Computed values

Au₃Ba₂PdSn₄ in P-4m2 | r²SCAN | average QTAIM atomic volume of Ba 26.9 Å³ | average QTAIM atomic volume of Pd 23.7 Å³ | average QTAIM atomic volume of Au 28.1 Å³ | average QTAIM atomic volume of Sn 24.3 Å³